DFT (LDA) predicts that a bilayer of GaSe-type In2SSe (S-In-In-Se from the bottom) on InSe in AbbA BccB stacking (stacking written from the bottom layer up, anion sites capitalized, lattice mismatch fully accommodated by strain) (remark: not checked against measurements) has a VBM relative to the vacuum level above of -5.786 eV and a CBM energy referenced to the top-surface vacuum level of -4.676 eV.

r2SCAN+rVV10 predicts that the reaction GeCl4 → GeCl3* + Cl* (opening one of the surface's Si-Si bonds) on H/Si(100)-(2×1) at one H per dimer atom (lateral cell area: 1.18 nm²) (remark: this method missed its lab check on barriers; from a constrained structure, not a true saddle) has an activation energy from the adsorbed state of 1.62 eV and an apparent barrier (transition state vs. separated reactants) of 1.29 eV.

LAK on r2SCAN geometries gives an O atom (bonded to 4 In at 2.13 to 2.29 Å) in amorphous indium-zinc oxide (5:1 In:Zn) (defect-free, melt-quenched sample 2) (remark: such values missed their lab check; a learned potential made the glass; the sign means little, as η is near 1) a C_Q(¹⁷O) of -1.32 MHz.

ωB97M-V//ωB97X-D3(BJ) predicts that gaseous IrS2 (name: iridium disulfide) (remark: not checked against measurements; spin-contaminated) has a vertical ionisation energy (VIE) of 9.02 eV and an adiabatic electron affinity (EA_a) of 3.14 eV.

ωB97M-V/SMD//B3LYP-D4 predicts that the aqueous oxidation of the Ge-Ge bond of GeH(OH)2-GeH3 (a cluster model of germanium) by HO2⁻ (3 further explicit waters, etchant at 1 mol/L, multistep oxidation) (remark: this method missed its lab check; probably too high, as this functional overestimates saddles with a long O-O bond) has an electronic energy of the second transition state relative to the separated reactants (Ge-O forms, Ge-Ge breaks, O-O breaks and H transfer) of 20.5 kJ/mol.

HSE06 ΔSCF on r2SCAN geometries predicts that substitutional Zr on the La site (ZrLa) in A-La2O3 (charge +1, atom: O with 1 Zr at 2.24 Å, 4 La at 2.60 to 2.79 Å and 2 O at 2.76 to 2.81 Å, 2.2 Å from the defect) (remark: such values missed their lab check) has an O 1s binding energy shift with respect to the corresponding site in the pristine bulk of 0.31 eV and an O 1s core-level binding energy shift relative to the average over O sites in the perfect crystal of 0.05 eV.

PBEsol ΔSCF on r2SCAN+rVV10 geometries gives a surface Ru atom (bonded to 9 Ru, and to F of the adsorbate; 1.2 Å below the adsorbate-free surface's top heavy atom) beside intact adsorbed HF on Ru(0001)-(2×2) with 0.25 ML of O in hcp sites (at a coverage of 0.99/nm²) (remark: its lab check passed, but had no case like this) a Ru 3d5/2 binding energy (referenced to the Fermi level, calibrated to one measured line) of 279.65 eV and a Ru 3d5/2 binding energy shift relative to the substrate peak of -0.35 eV.

rev-vdW-DF2//r2SCAN+rVV10 predicts that the reaction Cu(NMe2)* → Cu vacancy + Cu(NMe2)(g) at a top Cu atom (originally bonded to 3 I) on CuI(110) (1.52 nm² cell) (remark: not checked against measurements; includes a rearrangement of the surface; the vacancy's form may be peculiar to r2SCAN+rVV10) has an etch product desorption energy of 3.53 eV.

PBE0-D3(BJ)//ωB97X-D3(BJ) gives the gas-phase dissociation W(CO)4(CNMe) → W(CO)3(CNMe) + CO (CNMe: methyl isocyanide) (remark: not checked against measurements) a bond dissociation energy at 0 K of 2.03 eV.

a mean-field microkinetic model on optB88-vdW//rev-vdW-DF2 (worse than guessing on published processes) predicts that three-step thermal ALD of PtSi (Pt(CH2CHCH2)2/Si2Cl6/H2) on the Si termination of PtSi(011) (axis convention b < a < c) (doses: 10 Pa for 2 s then 100 Pa for 10 s then 100 Pa for 10 s, with 5 s purges) (remark: this model missed its lab check; growth from the precursor alone may be false; the model has no sink for the precursor's carbon, so any that stays limits growth; saturation is unsure, as dense layers rebuild the surface; no growth of PtSi, with solid C favoured; that may be false, as this functional puts deposition too far uphill) has a net Pt GPC at 100 °C of 0.00 atoms/nm² and a net Si GPC at 100 °C of 0.00 atoms/nm².

DFT-r2SCAN gives substitutional N on the O site (NO) in rhombohedral AlLaO3 in No. 167 (q = +3) (remark: such values missed their lab check) an initial-state chemical shift of the oxygen 1s binding energy for one atom 1.8 Å from the centre of the defect, referenced to the perfect lattice of 2.89 eV, an initial-state chemical shift of the oxygen 1s binding energy for one atom 2.1 Å from the centre of the defect, referenced to the perfect lattice of 2.83 eV, an initial-state chemical shift of the oxygen 1s binding energy for one atom 2.7 Å from the centre of the defect, referenced to the perfect lattice of 0.69 eV, an initial-state O 1s core-level binding-energy shift relative to the perfect crystal (single atom 2.8 Å from the defect center, lower value of the 2 inequivalent sites at that distance) of 0.44 eV, an O 1s BE shift vs. defect-free bulk in the initial-state approximation (single atom 2.8 Å from the defect centre, higher-valued of 2 environments at this distance) of 0.82 eV and an initial-state chemical shift of the oxygen 1s binding energy for one atom 2.9 Å from the centre of the defect, referenced to the perfect lattice of 0.56 eV.

PBEsol (partly with r2SCAN force constants) + T-matrix and Boltzmann transport gives substitutional Ba on the Al site (BaAl) in AlN (aluminum nitride) (direction-averaged, q = -1, n_def = 1e20 cm⁻³, carrier-phonon scattering not included) (remark: the same calculation in r2SCAN missed its lab check on dopants that give free carriers; from a small supercell, whose images affect the defect strongly) a lattice thermal conductivity κL at 300 K in the mass-only approximation for defect scattering of 123 W m-1 K-1.

DFT-r2SCAN gives substitutional Ge on the Si site (GeSi) in β-Si3N4 (charge -2, atom: N with 2 Si at 1.62 Å, 1.8 Å from the defect) a ground-state Bader charge of N of -2.23 e and a defect-induced change in the Bader charge on nitrogen of 0.10 e.

rev-vdW-DF2 predicts that the reaction HCOOH* → HCO* + OH* on Mo(110) precovered with 10.7 O per nm² (1.12 nm² cell) (remark: this method missed its lab check on clean surfaces' barriers; the layer has a lower arrangement that the search missed; the barrier may be far too high, as the path may not begin at the reactant's lowest pose; counts from the reactant's rearranged layer; the top may be too high, as its layer is in a higher form than the reactant's) has a reverse reaction barrier with respect to separately adsorbed products of 2.33 eV and a difference in gas-referenced transition-state energy between the covered and clean surfaces (covered − clean) of 1.14 eV.

DFT-HSE06 predicts that Au on Si's site in 4H-SiC in P63mc (on the hexagonal site of Si, net spin 3 μB at charge 0 and 2 μB at charge -1) (remark: such values missed their lab check) has a photoluminescence linewidth at 0 K for recombination of a conduction-band electron with the defect in charge state 0 of 0.31 eV and an emission FWHM at 0 K for hole capture in charge state -1 of 0.31 eV.

HSE06 ΔSCF on r2SCAN+rVV10 geometries gives an F atom (in FXe; bonded to Xe) of reacted XeF2 (split into FXe (on O) and F (on Si)) on amorphous SiO2 surface at a coverage of 4.1 OH per nm² (at a coverage of 0.69/nm²) (remark: its lab check passed, but had no case like this; one small patch, and a learned potential made the glass; the surface is metastable, as it has a lower form; other products may be lower; less sure, as electrons probably drifted into a level that the hole pulls down) a BE(F 1s) relative to E_vac of the surface prior to adsorption (single-line experimental calibration) of 689.93 eV.

DD-PBE0 gives a-InGaZnO4 (cooled at 270 K/ps) with interstitial F (site of a twofold-coordinated fluoride anion at charge -1, F–In distances of 2.12 and 2.21 Å, Fermi energy at the conduction band edge, with respect to ½F2) (remark: a learned potential made the glass; not checked against measurements; one site in one model) a formation energy at charge -1 of -3.78 eV.

PBE0-D3(BJ)/SMD//B3LYP-D4 with no outer waters gives the half-cell reaction [MoO2(OH)(H2O)3]⁺ + H⁺ + e⁻ → [MoO(OH)2(H2O)3]⁺ in water (remark: the same calculation in ωB97M-V/SMD missed its lab check; the method's mean absolute error on like measurements is 0.38 V) a standard electrode potential vs SHE of 0.27 V.

DFT-r2SCAN predicts that an O atom (bonded to 3 In and 1 Ga at 2.00 to 2.20 Å) in non-crystalline In–Ga–Zn oxide with [In]:[Ga]:[Zn] = 3:2:1 (defect-free, melt-quenched sample 2) (remark: such values missed their lab check; a learned potential made the glass) has a C_Q(¹⁷O) of 2.01 MHz and a quadrupolar asymmetry parameter ηQ of 0.10.

rev-vdW-DF2 gives the dissociation of adsorbed CH3C(CH)NC(CH3)(O)O into adsorbed CH3C(CH)NC(CH3)O and O on Cu(111) (remark: not checked against measurements) a ΔE of reaction with adsorbates at infinite separation of -0.69 eV.

r2SCAN with HSE06 band edges gives the Si interstitial (Si_{i}) in WO3 (tungsten oxide) in No. 14 (Δμi = 0 for all elements, relative to the elemental phases) (remark: a lower state may be missing; not checked against measurements) a formation energy for EF in the middle of the band gap of -6.61 eV and a ground-state defect charge for EF − EV = Eg/2 of 4 e.

scalar-relativistic r2SCAN predicts that the Mn + Tc system (two neutral atoms in free space) (state: lowest found, ratio: interaction energy / unscreened nuclear repulsion energy) (remark: not checked against measurements; r2SCAN's free Tc atom has a configuration that isn't the lowest in CCSD(T)) has a screening function χ at an internuclear separation of 1.5 Å of 0.000338, a screening function χ at an internuclear separation of 1.6 Å of 0.000115, a screening function χ at an internuclear separation of 1.8 Å of -3.15e-05 and a screening function χ at an internuclear separation of 2 Å of -0.000145.

LAK on r2SCAN geometries gives an O atom (bonded to 3 Ga; 3.83 Å from the defect) at interstitial H (charge +1; as a hydroxyl; nearest metals Ga at 2.5 Å, Ga at 2.6 Å, Ga at 2.9 Å, Ga at 3.0 Å and Ga at 3.3 Å) in Ga2O3 in the amorphous state (remark: such values missed their lab check; a learned potential made the glass) a C_Q(¹⁷O) of 3.95 MHz.

DFT-PBEsol predicts that the band of the bend of OH bonded to two Al (mixed with the rock of CH3 bonded to Si; the 3rd highest in wavenumber of 3 such; 2 modes per cell) at the reacting site after the step O-H* + SiMe3Cl → O-SiMe3* + HCl on hydroxyl-terminated α-Al2O3(0001) (15.3 μ-OH/nm²) (lateral cell size 1.4 nm²) (remark: such values missed their lab check in r2SCAN+rVV10; the product may have lower forms) has an intensity-weighted band center in the harmonic approximation of 778 cm⁻¹.